Simulation summary

fragmentation of surface-bound Sc(cyclo[C(CH₂)CHCHCHCH]) into Sc and cyclo[C(CH₂)CHCHCHCH] adsorbates on the (111) face of Al₃Sc (Al/Sc-terminated)
functional: rev-vdW-DF2
remark: this method puts whole depositions too far uphill
energy change of the surface reaction, each species adsorbed on its own: 1.16 eV